DFT results

Hf(MeCp)2N adsorbed on Hf/N-terminated HfN(100); rev-vdW-DF2 (remark: an adsorbate's ring lies on the surface, and has nearly left its metal); minimum adsorbate–surface Hf–N distance 2.23 Å; shortest bond from adsorbate Hf to surface Hf 3.01 Å; minimum adsorbate–surface C–Hf distance 2.40 Å; minimum adsorbate–surface N–Hf distance 1.99 Å; longest intra-adsorbate C-C bond length 1.51 Å; longest hafnium-carbon bond length in the adsorbate 2.60 Å